Computed values

Y3Co7Si2 (C2/m), Ga substituting for Si, 1 in 6 by r²SCAN+rVV10 (remark: doubtful: it includes the strain energy of another functional's geometry) -> ΔE_sub 0.68 eV
Sc6SbSe5 (C2/m), S_Se center (site 1 of 3), 1/20 substitution by DFT (r2SCAN) -> ΔE_sub -0.68 eV
intermetallic Pt2NiAl3 (R3m), Ga_Al center (site 1 of 3), 1/12 substitution by DFT (r2SCAN) -> ΔE_sub 0.52 eV
chalcopyrite MgGeAs2, Ni_Ge center, 1/8 substitution by hybrid DFT (HSE06) (remark: doubtful: it includes the strain energy of another functional's geometry) -> ΔE_sub 2.13 eV
Pb4SnS2Se3 (R3m), P_Se center (site 3 of 3), 1/12 substitution by hybrid DFT (HSE06) (remark: doubtful: it includes the strain energy of another functional's geometry) -> ΔE_sub 1.74 eV
Nb3B2 (P4/mbm), In substituting for Nb (6-fold site), 1 in 18 by DFT-PBEsol -> ΔE_sub 4.06 eV
copper bismuth oxide CuBiO2 (Immm), S_O center, 1/16 substitution by DFT (r2SCAN) -> ΔE_sub 2.12 eV
Rb4AuI2Cl (P2/m), Se_Cl center, 1/4 substitution by WC (remark: doubtful: it includes the strain energy of another functional's geometry) -> ΔE_sub 3.38 eV
cadmium zinc oxide CdZn5O6 (Pm), Y_Zn center (site 4 of 5), 1/10 substitution by DFT (LDA) (remark: doubtful: it includes the strain energy of another functional's geometry) -> ΔE_sub -3.79 eV
intermetallic ScHf2Zr4Ti (P4/mmm), Pb_Ti center, 1/4 substitution by hybrid DFT (HSE06) (remark: doubtful: it includes the strain energy of another functional's geometry) -> ΔE_sub -1.34 eV
hafnium zirconium niobium nitride HfZr2NbN4 (P4/mmm), Ti_Zr center, 1/8 substitution by hybrid DFT (HSE06) -> ΔE_sub 0.24 eV
intermetallic TiTaSn4 (I4/mcm), Mo_Ti center, 1/4 substitution by DFT-PBEsol -> ΔE_sub 1.14 eV
magnesium zinc oxide MgZn2O3 (P21/m), Li_Zn center (site 2 of 2), 1/8 substitution by hybrid DFT (HSE06) (remark: doubtful: it includes the strain energy of another functional's geometry) -> ΔE_sub 1.01 eV
PdSi2P3 (Imm2), C_P center (next to 2 Pd and 2 Si), 1/15 substitution by hybrid DFT (HSE06) -> ΔE_sub 1.96 eV
intermetallic NbIr3 (Pm-3m), Na_Ir center, 1/24 substitution by PET-OMat-S (machine-learned potential) -> ΔE_sub 3.24 eV
lead cadmium sulfide Pb5CdS6 (C2/m), In_Pb center (site 3 of 3), 1/15 substitution by DFT (r2SCAN) (remark: doubtful) -> ΔE_sub 0.50 eV